{"compound": "HfO2/SiO2 on Si(110)", "system": "mean line of the regular O atoms inside the amorphous HfO2 in a stack", "method": "r2SCAN ΔSCF on HSE06 geometries", "remark": "one small model of the interface; includes this model's interface dipole", "E_B(O 1s) relative to the Si VBM, calibrated with one experimental line [eV]": 530.42}
{"compound": "OH-terminated amorphous HfO2 (6.7 OH nm⁻²)", "system": "surface O atom (bonded to 2 H and Hf; donating an H bond to O; 1.1 Å below the adsorbate-free surface's top heavy atom) beside reacted MoOCl4 (split into Cl3MoO (on O) and Cl (on Hf)), coverage 0.84 per nm²", "method": "HSE06 ΔSCF on r2SCAN+rVV10 geometries", "remark": "its lab check passed, but had no case like this; one small patch, and a learned potential made the glass; other products may be lower", "O 1s XPS binding energy referred to the vacuum level of the surface before adsorption and calibrated to a single measured peak [eV]": 538.44, "O 1s binding energy shift relative to the substrate peak [eV]": 4.09}
{"compound": "adsorbate-free Mo (110) facet", "system": "O atom (bonded to H and C, and to 2 Mo of the surface) of intact adsorbed iPrOH, coverage 0.89 per nm²", "method": "r2SCAN ΔSCF on r2SCAN+rVV10 geometries", "O 1s BE (vs. E_F, one-point calibration to experiment) [eV]": 533.73}
{"compound": "OH-terminated amorphous SiO2 (4.1 OH nm⁻²)", "system": "O atom (in a molecule with no bond to the surface; bonded to H and C; accepting an H bond from O, donating an H bond to O) of intact adsorbed MeOH, coverage 0.69 per nm²", "method": "HSE06 ΔSCF on r2SCAN+rVV10 geometries", "remark": "its lab check passed, but had no case like this; one small patch, and a learned potential made the glass; the surface is metastable, as it has a lower form", "O 1s XPS binding energy referred to the vacuum level of the surface before adsorption and calibrated to a single measured peak [eV]": 538.76, "O 1s binding energy shift relative to the substrate peak [eV]": 0.59}
{"compound": "hydroxylated monoclinic ZrO2(-111), with 4.5 bridging OH per nm²", "system": "surface O atom (bonded to H and Zr, and to Si of the adsorbate; donating an H bond to Cl; 0.4 Å above the adsorbate-free surface's top heavy atom) beside reacted Si(nPr)Cl3 (split into C3H7Cl2Si (on O and Zr) and Cl (on Zr)), coverage 0.75 per nm²", "method": "PBEsol ΔSCF on r2SCAN+rVV10 geometries", "remark": "its lab check passed, but had no case like this; other products may be lower", "O 1s XPS binding energy referred to the vacuum level of the surface before adsorption and calibrated to a single measured peak [eV]": 537.11, "O 1s binding energy shift relative to the substrate peak [eV]": 2.28}
{"compound": "Ru(0001) surface with a 1/4 ML p(2×2) oxygen adlayer in hcp hollow sites", "system": "surface O atom (bonded to Ru, and to Si of the adsorbate; 0.9 Å above the adsorbate-free surface's top heavy atom) beside reacted SiI4 (split into ISi (on O and Ru) and 3 × I (on Ru)), coverage 0.99 per nm²", "method": "r2SCAN ΔSCF on r2SCAN+rVV10 geometries", "remark": "its lab check passed, but had no case like this; other products may be lower", "O 1s BE (vs. E_F, one-point calibration to experiment) [eV]": 529.34}
{"compound": "gaseous tetrahydrofuran (THF)", "system": "O atom (bonded to 2 C), isolated molecule", "method": "r2SCAN ΔSCF on r2SCAN+rVV10 geometries", "E_B(O 1s) (E_vac = 0, calibrated to one experimental line) [eV]": 537.96, "O 1s core-level shift with respect to O bound to 2 H atoms in gaseous H2O [eV]": -1.94, "O 1s BE shift, initial-state part (reference: O bonded to 2 H in gas-phase H2O) [eV]": -0.35, "final-state effect on the O 1s core-electron binding energy shift from O bonded to 2 H in gaseous H2O [eV]": -1.59}
{"compound": "clean GaAs(110) slab", "system": "O atom (bonded to C, and to Ga of the surface; accepting an H bond from O) of intact adsorbed acetylacetone (enol), coverage 0.74 per nm²", "method": "r2SCAN ΔSCF on r2SCAN+rVV10 geometries", "remark": "its lab check passed, but had no case like this; less sure, as electrons probably drifted into a level that the hole pulls down", "O 1s XPS binding energy referred to the vacuum level of the surface before adsorption and calibrated to a single measured peak [eV]": 537.51}
{"compound": "amorphous Al2O3 with 7.2 OH per nm²", "system": "surface O atom (bonded to 3 Al; accepting an H bond from O; 2.9 Å below the adsorbate-free surface's top heavy atom) beside intact adsorbed WOCl4, coverage 0.90 per nm²", "method": "PBEsol ΔSCF on r2SCAN+rVV10 geometries", "remark": "its lab check passed, but had no case like this; one small patch, and a learned potential made the glass; the surface is metastable, as it has a lower form; a bond of the surface opens", "O 1s XPS binding energy referred to the vacuum level of the surface before adsorption and calibrated to a single measured peak [eV]": 535.91, "O 1s binding energy shift relative to the substrate peak [eV]": -0.13}
{"compound": "bare hexagonal La2O3(0001)", "system": "surface O atom (bonded to 5 La; 2.0 Å below the adsorbate-free surface's top heavy atom) beside the adsorbed product of the step HfCl4 → HfCl3* + Cl*, coverage 0.83 per nm²", "method": "r2SCAN ΔSCF on r2SCAN+rVV10 geometries", "remark": "its lab check passed, but had no case like this; the product may have lower forms; a little less sure, as it converged slowly", "O 1s XPS binding energy referred to the vacuum level of the surface before adsorption and calibrated to a single measured peak [eV]": 532.97}
{"compound": "bare (100)-oriented silicon surface with asymmetric dimers in a primitive (2×2) pattern", "system": "O atom (bonded to C and Si; one of 3 alike) of intact adsorbed Si(OEt)4, coverage 0.85 per nm²", "method": "PBEsol ΔSCF on r2SCAN+rVV10 geometries", "remark": "its lab check passed, but had no case like this; at best metastable, as a reacted form is lower", "O 1s XPS binding energy referred to the vacuum level of the surface before adsorption and calibrated to a single measured peak [eV]": 538.11}
{"compound": "OH-terminated amorphous InGaZnO4 (6.9 OH nm⁻²)", "system": "surface O atom (bonded to H, and to C of the adsorbate; donating an H bond to O; 1.2 Å above the adsorbate-free surface's top heavy atom) beside reacted CO2 (turned into CHO3 (with OH from the slab, on In and Zn)), coverage 0.86 per nm²", "method": "r2SCAN ΔSCF on r2SCAN+rVV10 geometries", "remark": "its lab check passed, but had no case like this; one small patch, and a learned potential made the glass; the surface is metastable, as it has a lower form; other products may be lower", "O 1s XPS binding energy referred to the vacuum level of the surface before adsorption and calibrated to a single measured peak [eV]": 538.15, "O 1s binding energy shift relative to the substrate peak [eV]": 3.60, "initial-state contribution to the substrate-referenced oxygen 1s binding-energy shift [eV]": 1.69, "O 1s XPS shift due to final-state effects, measured from the substrate's own peak [eV]": 1.91}
{"compound": "4H-SiC(0001), with one H on each top Si atom", "system": "O atom (in OH; bonded to H, and to Si of the surface) of reacted atomic O (turned into OH (with H from the slab, on Si)), coverage 1.02 per nm²", "method": "PBEsol ΔSCF on r2SCAN+rVV10 geometries", "remark": "other products may be lower", "O 1s XPS binding energy referred to the vacuum level of the surface before adsorption and calibrated to a single measured peak [eV]": 537.29}
{"compound": "adsorbate-free W (110) facet", "system": "O atom (bonded to C, and to 2 W of the surface) of intact adsorbed HCOOH, coverage 0.88 per nm²", "method": "r2SCAN ΔSCF on r2SCAN+rVV10 geometries", "remark": "its lab check passed, but had no case like this", "O 1s BE (vs. E_F, one-point calibration to experiment) [eV]": 531.59}
{"compound": "bare NiAl(110)", "system": "O atom (bonded to S, and to Al of the surface) of intact adsorbed SO2, coverage 1.08 per nm²", "method": "r2SCAN ΔSCF on r2SCAN+rVV10 geometries", "remark": "its lab check passed, but had no case like this", "O 1s BE (vs. E_F, one-point calibration to experiment) [eV]": 530.90}
{"compound": "W(110)–amorphous HfO2–W(110) junction with O added at an areal density of 6.2 nm⁻²", "system": "O atom (bonded to 3 Hf at 2.02 to 2.07 Å; 4.0 Å into the amorphous HfO2 from the electrode's outer plane) in a stack", "method": "LAK ΔSCF on r2SCAN geometries", "remark": "atoms' shifts narrowly missed their lab check; one small model of the interface; the stack has a lower, rebuilt form; the oxide's binding energies are probably too high", "O 1s BE (vs. E_F, calibrated to one measured line) [eV]": 531.27}